| crystal | theory | remark | density [g/cm³] |
|---|---|---|---|
| amorphous Al22.5La19.2O50.2N8.2 | r2SCAN+rVV10 | a learned potential made the glass | 4.86 |